DFT results

## CuInSiSe4 in I-4, No. 82
r2SCAN+rVV10 results
single-axis rms displacement u_rms (Cu, 0 K): 0.054 Å
single-axis rms displacement u_rms (In, 0 K): 0.042 Å
single-axis rms displacement u_rms (Si, 0 K): 0.049 Å
single-axis rms displacement u_rms (Se, 0 K): 0.044 Å

## TbCoO3 in Pnma
r2SCAN+U results
static relative permittivity: 15.7

## Lu(OH)2Cl in Pnma, No. 62
r2SCAN+rVV10 results
vibrational contribution to the free energy at 50 K: 139 meV/atom
vibrational contribution to the free energy at 100 K: 138 meV/atom
vibrational contribution to the free energy at 200 K: 129 meV/atom
vibrational contribution to the free energy at 298 K: 114 meV/atom
vibrational contribution to the free energy at 600 K: 36 meV/atom
vibrational contribution to the free energy at 1000 K: -115 meV/atom

## TeSO4 in Cc, No. 9
r²SCAN results
remark: signs depend on the cell's orientation
SHG coefficient d11: 5.80 pm/V
SHG coefficient d32: 4.77 pm/V
SHG coefficient d31: 3.82 pm/V
SHG coefficient d13: 3.73 pm/V
SHG coefficient d12: -0.30 pm/V
SHG coefficient d33: 0.10 pm/V

## Ga2Se5 in I4/m, No. 87
r2SCAN + SOC results
intrinsic carrier density at 900 K: 3.3e+15 per cm³

## Ag2HgGeS4 in I-42m, No. 121
r²SCAN results
Ag c-axis RMS displacement at 298 K: 0.182 Å
square root of the mean-square displacement (MSD) of Ag along an axis normal to c at 298 K: 0.217 Å
Hg c-axis RMS displacement at 298 K: 0.205 Å
square root of the mean-square displacement (MSD) of Hg along an axis normal to c at 298 K: 0.165 Å
Ge c-axis RMS displacement at 298 K: 0.108 Å
square root of the mean-square displacement (MSD) of Ge along an axis normal to c at 298 K: 0.102 Å

## Cd4TeS3 in R3m, No. 160, CB electrons
r2SCAN + SOC results
remark: The undoped crystal's own electrons and holes change the coefficient by 10 μV/K or more up to 10¹⁸ per cm³ at 300 K, up to 10¹⁹ at 600 K and up to 10¹⁹ at 900 K, and the second set's often at heavier doping and lower temperature too. Those values hang on the gap, and on giving electrons and holes the same relaxation time. r2SCAN usually makes a gap too narrow. HSE06 gives these bands a gap of 0.37 eV
maximum power factor per unit relaxation time (PF/τ) at 300 K: 1.2 ×10¹⁰ W/(m K² s)
maximum power factor per unit relaxation time (PF/τ) at 600 K: 3.6 ×10¹⁰ W/(m K² s)
maximum power factor per unit relaxation time (PF/τ) at 900 K: 6.6 ×10¹⁰ W/(m K² s)

## Y2CoAl4Ge2 in I4/mmm
r²SCAN results
energy below which phonons contribute half of the electrical resistivity at 77 K: 18 meV